Calculated properties

[r2SCAN + Boltzmann transport with a constant mean free path] FeB-type HfSi, r2SCAN structure, axes b < c < a (remark: not checked against measurements): transverse orbital magnetoresistance Δρ/ρ (averaged over three axes, with field times mean free path at 100 T nm) = 4.4 %, transverse orbital magnetoresistance Δρ/ρ (averaged over three axes, with field times mean free path at 1000 T nm) = 130 %, longitudinal orbital magnetoresistance Δρ/ρ (averaged over three axes, with field times mean free path at 100 T nm) = 1.9 %, longitudinal orbital magnetoresistance Δρ/ρ (averaged over three axes, with field times mean free path at 1000 T nm) = 36 %
[r2SCAN + Boltzmann transport with a constant mean free path] YPdGa₂ (Cmcm, no. 63), r2SCAN structure, axes a < c < b (remark: not checked against measurements): transverse orbital magnetoresistance Δρ/ρ (averaged over three axes, with field times mean free path at 100 T nm) = 0.76 %, transverse orbital magnetoresistance Δρ/ρ (averaged over three axes, with field times mean free path at 1000 T nm) = 25 %, longitudinal orbital magnetoresistance Δρ/ρ (averaged over three axes, with field times mean free path at 100 T nm) = 0.29 %, longitudinal orbital magnetoresistance Δρ/ρ (averaged over three axes, with field times mean free path at 1000 T nm) = 8.8 %
[HSE06 + Boltzmann transport with a constant mean free path] CaMg2 (P63/mmc), r2SCAN structure (remark: not checked against measurements): transverse orbital magnetoresistance Δρ/ρ (averaged over three axes, with field times mean free path at 100 T nm) = 6.5 %, transverse orbital magnetoresistance Δρ/ρ (averaged over three axes, with field times mean free path at 1000 T nm) = 120 %, longitudinal orbital magnetoresistance Δρ/ρ (averaged over three axes, with field times mean free path at 100 T nm) = 2.6 %, longitudinal orbital magnetoresistance Δρ/ρ (averaged over three axes, with field times mean free path at 1000 T nm) = 31 %
[LAK + Boltzmann transport with a constant mean free path] CaF2-type PtGa₂, r2SCAN structure (remark: not checked against measurements): transverse orbital magnetoresistance Δρ/ρ (averaged over three axes, with field times mean free path at 100 T nm) = 0.40 %, transverse orbital magnetoresistance Δρ/ρ (averaged over three axes, with field times mean free path at 1000 T nm) = 14 %, longitudinal orbital magnetoresistance Δρ/ρ (averaged over three axes, with field times mean free path at 100 T nm) = 0.38 %, longitudinal orbital magnetoresistance Δρ/ρ (averaged over three axes, with field times mean free path at 1000 T nm) = 10 %
[PBEsol + Boltzmann transport with a constant mean free path] SrNiSn₃ (I4mm, no. 107), r2SCAN structure (remark: not checked against measurements): transverse orbital magnetoresistance Δρ/ρ (averaged over three axes, with field times mean free path at 100 T nm) = 2.6 %, transverse orbital magnetoresistance Δρ/ρ (averaged over three axes, with field times mean free path at 1000 T nm) = 57 %, longitudinal orbital magnetoresistance Δρ/ρ (averaged over three axes, with field times mean free path at 100 T nm) = 1.6 %, longitudinal orbital magnetoresistance Δρ/ρ (averaged over three axes, with field times mean free path at 1000 T nm) = 26 %
[HSE06 + Boltzmann transport with a constant mean free path] Li₂MgTl (Fm3̄m, no. 225), r2SCAN structure (remark: not checked against measurements): transverse orbital magnetoresistance Δρ/ρ (averaged over three axes, with field times mean free path at 100 T nm) = 0.67 %, transverse orbital magnetoresistance Δρ/ρ (averaged over three axes, with field times mean free path at 1000 T nm) = 28 %, longitudinal orbital magnetoresistance Δρ/ρ (averaged over three axes, with field times mean free path at 100 T nm) = 0.41 %, longitudinal orbital magnetoresistance Δρ/ρ (averaged over three axes, with field times mean free path at 1000 T nm) = 15 %
[LAK + Boltzmann transport with a constant mean free path] YNi₁₂B₆ (R3̄m, no. 166), r2SCAN structure (remark: not checked against measurements): transverse orbital magnetoresistance Δρ/ρ (averaged over three axes, with field times mean free path at 100 T nm) = 2.4 %, transverse orbital magnetoresistance Δρ/ρ (averaged over three axes, with field times mean free path at 1000 T nm) = 52 %, longitudinal orbital magnetoresistance Δρ/ρ (averaged over three axes, with field times mean free path at 100 T nm) = 1.1 %, longitudinal orbital magnetoresistance Δρ/ρ (averaged over three axes, with field times mean free path at 1000 T nm) = 23 %
[r2SCAN + Boltzmann transport with a constant mean free path] Li₂AuBi (F4̄3m, no. 216), r2SCAN structure (remark: not checked against measurements; the lattice has imaginary phonons at 295 K in one or more functionals): transverse orbital magnetoresistance Δρ/ρ (averaged over three axes, with field times mean free path at 100 T nm) = 3.7 %, transverse orbital magnetoresistance Δρ/ρ (averaged over three axes, with field times mean free path at 1000 T nm) = 110 %, longitudinal orbital magnetoresistance Δρ/ρ (averaged over three axes, with field times mean free path at 100 T nm) = 4.0 %, longitudinal orbital magnetoresistance Δρ/ρ (averaged over three axes, with field times mean free path at 1000 T nm) = 82 %
[r2SCAN + Boltzmann transport with a constant mean free path] Ba₃Al₂Ge₂ (Immm, no. 71), r2SCAN structure, axes a < b < c (remark: not checked against measurements): transverse orbital magnetoresistance Δρ/ρ (averaged over three axes, with field times mean free path at 100 T nm) = 1.0 %, transverse orbital magnetoresistance Δρ/ρ (averaged over three axes, with field times mean free path at 1000 T nm) = 43 %, longitudinal orbital magnetoresistance Δρ/ρ (averaged over three axes, with field times mean free path at 100 T nm) = 0.35 %, longitudinal orbital magnetoresistance Δρ/ρ (averaged over three axes, with field times mean free path at 1000 T nm) = 5.1 %
[r2SCAN + Boltzmann transport with a constant mean free path] CaBe2Ge2-type SrPt₂As₂, r2SCAN structure (remark: not checked against measurements): transverse orbital magnetoresistance Δρ/ρ (averaged over three axes, with field times mean free path at 100 T nm) = 2.3 %, transverse orbital magnetoresistance Δρ/ρ (averaged over three axes, with field times mean free path at 1000 T nm) = 54 %, longitudinal orbital magnetoresistance Δρ/ρ (averaged over three axes, with field times mean free path at 100 T nm) = 1.2 %, longitudinal orbital magnetoresistance Δρ/ρ (averaged over three axes, with field times mean free path at 1000 T nm) = 16 %
[r2SCAN+SOC + Boltzmann transport with a constant mean free path] InTaS₂ (P6̄m2, no. 187), r2SCAN structure (remark: not checked against measurements): transverse orbital magnetoresistance Δρ/ρ (averaged over three axes, with field times mean free path at 100 T nm) = 1.1 %, transverse orbital magnetoresistance Δρ/ρ (averaged over three axes, with field times mean free path at 1000 T nm) = 33 %, longitudinal orbital magnetoresistance Δρ/ρ (averaged over three axes, with field times mean free path at 100 T nm) = 0.29 %, longitudinal orbital magnetoresistance Δρ/ρ (averaged over three axes, with field times mean free path at 1000 T nm) = 6.0 %
[HSE06 + Boltzmann transport with a constant mean free path] ReSi (P2₁3, no. 198), r2SCAN structure (remark: not checked against measurements): transverse orbital magnetoresistance Δρ/ρ (averaged over three axes, with field times mean free path at 100 T nm) = 0.40 %, transverse orbital magnetoresistance Δρ/ρ (averaged over three axes, with field times mean free path at 1000 T nm) = 23 %, longitudinal orbital magnetoresistance Δρ/ρ (averaged over three axes, with field times mean free path at 100 T nm) = 0.14 %, longitudinal orbital magnetoresistance Δρ/ρ (averaged over three axes, with field times mean free path at 1000 T nm) = 7.3 %